We ran DFT-PBE on ScBiAl₂O₆ in P3̄m1 and found that its orientationally averaged effective hole mass (harmonic average) is 1.256 m0.
When ordered Mg₀.₅Zn₀.₅Se in Cm (-2.4% uniaxial strain along [001]) is calculated with DFT-PBEsol, the orientationally averaged effective hole mass (harmonic average) is 0.385 m0, the ΔE vs. the undeformed cell is 2.422 meV per atom and the uniaxial stress (tension positive) is -1.271 GPa.
We ran DFT-PBE on ZrGeSi4N8 in Pm (-2.4% biaxial strain in the (001) plane) (remark: doubtful) and found that its orientationally averaged effective hole mass (harmonic average) is 1.403 m0.
We ran DFT (r2SCAN) on ordered Si₀.₅Ge₂.₅N₄ in Pm (+0.75% biaxial strain in the (010) plane) (remark: doubtful) and found that its orientationally averaged effective hole mass (harmonic average) is 3.978 m0.